Compound  Space group  Functional  Result
CaTi2O4 (calcium titanium oxide)  I41/a  r2SCAN+U  nearest neighbours (Ti–O) 2.01 Å; nearest neighbours (Ca–O) 2.20 Å
Mn-Ni compound MnNi2  Cmcm  r²SCAN  nearest neighbours (Mn–Ni) 2.46 Å; nearest neighbours (Ni–Ni) 2.46 Å
LiEuCo4P4 (lithium europium cobalt phosphide)  P4/mmm  r²SCAN  nearest neighbours (Co–P) 2.18 Å; nearest neighbours (Li–P) 2.85 Å; nearest neighbours (Eu–P) 3.08 Å
Na6Po2O  P-3m1  r²SCAN  nearest neighbours (Na–O) 2.28 Å; nearest neighbours (Na–Po) 3.35 Å
C8H14ClN3O4S  P21  r2SCAN+rVV10  nearest neighbours (H–Cl) 2.14 Å
BaP6N12H4  Fmm2  r²SCAN  nearest neighbours (N–H) 1.02 Å; nearest neighbours (P–N) 1.59 Å; nearest neighbours (Ba–N) 2.81 Å
Rb3InV2O8  P-3m1  r²SCAN  nearest neighbours (V–O) 1.65 Å; nearest neighbours (In–O) 2.16 Å; nearest neighbours (Rb–O) 2.74 Å
Nb-Mo-Ru compound Nb3MoRu  Cmcm  r²SCAN  nearest neighbours (Nb–Ru) 2.74 Å; nearest neighbours (Nb–Mo) 2.75 Å
ScIn2Br5 (scandium indium bromide)  C2/c  r2SCAN+rVV10  nearest neighbours (Sc–Br) 2.60 Å; nearest neighbours (In–Br) 3.08 Å
Gd-Mg-Au-In compound Gd3Mg2Au3In  Amm2  r²SCAN  nearest neighbours (Mg–Au) 2.74 Å; nearest neighbours (Au–In) 2.88 Å; nearest neighbours (Gd–Au) 3.06 Å
Cu2ZnF6 (copper zinc fluoride)  Pnnm  r2SCAN+U  nearest neighbours (Cu–F) 1.89 Å; nearest neighbours (Zn–F) 2.00 Å
Sr2Au5Sb3  Ibam  r2SCAN+rVV10  nearest neighbours (Au–Sb) 2.62 Å; nearest neighbours (Sr–Au) 3.41 Å